Computed values

| Formula | Symmetry | Case | Functional | Mean electron mass [electron masses] |
|---|---|---|---|---|
| In$_{2}$TeSe$_{2}$ | I4$_{1}$md, #109 | carriers: electrons | HSE06 with spin-orbit coupling where it matters, over all directions | 0.21 |